Calculated properties

Within HSE06 hybrid DFT, Lu2Cu3FeO6 (C2/m) (temperature: 300, grain: 50) (remark: without scattering by spins) is found to have a lattice thermal conductivity (LTC) along the highest-LTC direction, HSE06-BTE, 300 K of 18.83 W m⁻¹ K⁻¹, an average isotopically pure lattice thermal conductivity at 300 K (BTE, HSE06) of 13.02 W m⁻¹ K⁻¹, a lattice thermal conductivity κ_a at 300 K (Boltzmann transport, HSE06 hybrid functional) of 9.82 W m⁻¹ K⁻¹, a bb component of the lattice thermal conductivity tensor at 300 K (BTE with HSE06 force constants) of 10.21 W m⁻¹ K⁻¹ and a κ_L along c at 300 K (HSE06, phonon BTE) of 17.77 W m⁻¹ K⁻¹.
Ni(NO3)2 (P2_1/c) (temperature: 300) was studied in HSE06 hybrid DFT (remark: without scattering by spins), where its lattice thermal conductivity (LTC) along the highest-LTC direction, HSE06-BTE, 300 K equals 2.87 W m⁻¹ K⁻¹, its average isotopically pure lattice thermal conductivity at 300 K (BTE, HSE06) equals 2.18 W m⁻¹ K⁻¹, its lattice thermal conductivity κ_a at 300 K (Boltzmann transport, HSE06 hybrid functional) equals 2.62 W m⁻¹ K⁻¹, its bb component of the lattice thermal conductivity tensor at 300 K (BTE with HSE06 force constants) equals 1.33 W m⁻¹ K⁻¹ and its κ_L along c at 300 K (HSE06, phonon BTE) equals 2.60 W m⁻¹ K⁻¹.